We ran DFT-HSE06 on Ge substituting for Sb in Y8Sb3Te4S [R-3m] (1 in 6) (remark: doubtful: it includes the strain energy of another functional's geometry) and found that its ΔE_sub is 0.1 eV.
We ran DFT-PBEsol on a (11-20)-oriented surface of Zr2O [P-3m1] (4.9 Å film) and found that its surface energy per unit area is 1.9 J m-2.
We ran DFT-r2SCAN on In2AsSb [Pm] and found that its lattice constant a is 6.332 Å, its length of lattice vector b is 4.477 Å and its lattice constant c is 13.44 Å.
We ran DFT-PBEsol on a substitutional Zn impurity at the Co site (Zn(Co)) in AuCoO2 [P63/mmc] (1 in 8) (remark: doubtful: the moment doesn't fit the electron count, so bands are partly filled on this k-mesh) and found that its net spin magnetisation per cell is 0.746 μ_B and its largest local magnetic moment (spin contribution) is 0.072 μ_B.
We ran PET-MAD-S 1.6 (machine-learned potential) on Ag2Cu7Al3 [Imm2] and found that its bulk modulus B_0 is 125 GPa.
We ran DFT-PBEsol on the (010) surface of SrCaGa2 [Amm2] (6.2 Å film) and found that its surface energy per unit area is 0.7 J m-2.
When a substitutional Br impurity at the F site (Br(F)) in Rb2ScAgF6 [I4/mmm] (1 in 18) is calculated with DFT-HSE06 (remark: doubtful: it includes the strain energy of another functional's geometry), the ΔE_sub is 2.8 eV.
When a substitutional Si impurity at the As site (Si(As)) (6-fold site) in a sheet of arsenic triselenide (25% Si) is calculated with DFT-r2SCAN, the lattice constant a is 3.733 Å, the length of lattice vector b is 9.385 Å, the geometric thickness (center to center of the outermost atoms) is 5.702 Å, the average bond length at the dopant site (6 nearest neighbors) is 2.532 Å and the change in the in-plane area per atom is -3.361 %.
We ran HISS on a (1 0 0)-oriented surface of La3Cu [Imm2] (9.0 Å film) (remark: doubtful: it includes the strain energy of another functional's geometry) and found that its surface energy per unit area is 0.8 J m-2.
We ran DFT-r2SCAN on the (100) surface of BaFeP [P4/nmm] (13.3 Å film) and found that its average nearest-neighbor distance ⟨d_NN⟩ is 2.485 Å, its slab thickness between the outermost nuclei is 12.31 Å and its separation of the closest pair of atoms is 2.139 Å.
We ran vdW-DF2 on a (1 1 0)-oriented surface of NbVMn2 [P4/mmm] (4.1 Å film) (remark: doubtful: it includes the strain energy of another functional's geometry) and found that its surface energy per unit area is 2.1 J m-2.
We ran DFT-r2SCAN on a neutral Sr-site vacancy (v(Sr)) (site 1 of 2) in Sr3VN3 [Cmcm] (28-atom cell) and found that its net spin magnetisation per cell is 2 μ_B and its largest local magnetic moment (spin contribution) is 0.469 μ_B.
We ran DFT-HSE06 on a (010) film of TaWMo2 (about 9 Å thick (on the ordered crystal's own axes), with Ru for the outermost Mo) and found that its vacuum work function is 4.6 eV.
We ran HSEsol on a (1 0 0)-oriented surface of Zn3SSeTe [Imm2] (6.0 Å film) and found that its valence band maximum below the vacuum level is 5.8 eV.
We ran DFT-HSE06 on Y2Pd6B [Fm-3m] and found that its average DOS within approximately ±0.4 eV of the Fermi level is 0.382 states/eV per atom.
When a (0 0 1)-oriented surface of RhCo [C2/m] (8.6 Å film) is calculated with DFT-PBEsol, the average DOS within approximately ±0.2 eV of the Fermi level is 1.537 states/eV per atom, the spin polarisation of the electronic states near the Fermi level is -18.55 % and the largest local magnetic moment (spin contribution) is 1.873 μ_B.